Calculated properties

perovskite SmNiO₃ in Pnma, orthorhombic by r2SCAN+U (remark: 4f moments left out) -> net magnetization 0.20 μB/atom
Cs5GdO4 in R3 by PBE -> density ρ 4.82 g/cm^3, E_compound − E_competing phases 6 meV atom⁻¹, E_coh per atom 3.59 eV per atom
cubic W₆AlGe in Pm-3, cubic by PBE -> density ρ 16.01 g/cm^3, E_compound − E_competing phases 64 meV atom⁻¹, E_coh per atom 7.16 eV per atom, Fermi-level density of states 0.48 per eV per atom
tetragonal AcOCl in P4/nmm, tetragonal by HSE06 -> net magnetization 0.00 μB/atom